Calculated properties

With PBEsol, we obtain for PbCdSe2 (P3m1) a harmonic average of the effective mass of holes over crystal directions of 0.634 mₑ.